Compound  Symmetry  Functional  Remark  Formation energy [eV per atom]
Ta4C  I4_1/amd  SOGGA  -  -0.1
Li4Mg2Cd2BiSb3  Fmm2  r2SCAN meta-GGA  -  -0.5
Sc3GaN  Pm-3m  MS0  -  -1.2
Ru2RhAl3  Cmmm  mBEEF  doubtful: it includes the strain energy of another functional's geometry  -1.0
MoPd2  I4/mmm  optB86b-vdW  doubtful: it includes the strain energy of another functional's geometry  0.0
Ti2VMoN4  P-6m2  HSE06 hybrid DFT  doubtful: it includes the strain energy of another functional's geometry  -1.2
LaMnFeSi2  I-4m2  MS1  doubtful: it includes the strain energy of another functional's geometry  -0.4
Tl3BiTe4  I4/mmm  r2SCAN+SOC  -  -0.2